When Rb3TcF8 (space group P63mc) is calculated with r2SCAN, the c-axis electron effective mass is 27 m_e.